Zr3RhC (Cmcm) was studied in r2SCAN meta-GGA, where its absorption of a small sphere in water (400 to 700 nm) equals 17 μm²/μm³ and its absorption of a small sphere in water (700 to 1350 nm) equals 4.9 μm²/μm³.
MgPd2Zn (P4/mmm) was studied in r2SCAN meta-GGA, where its absorption of a small sphere in water (400 to 700 nm) equals 27 μm²/μm³ and its absorption of a small sphere in water (700 to 1350 nm) equals 4.6 μm²/μm³.